DFT results

Compound	Space group	Theory	min. Pd–1NN distance [Å]	Distance from Pd to its farthest first-shell neighbor [Å]
Pt2PdNiSi4	Pm	PBEsol	2.406	2.865